Calculated properties

Crystal	Symmetry	Method	Plasma energy of the free electrons [eV]
cubic perovskite SrCrO3	Pm-3m	r²SCAN, from the optical spectrum	2.55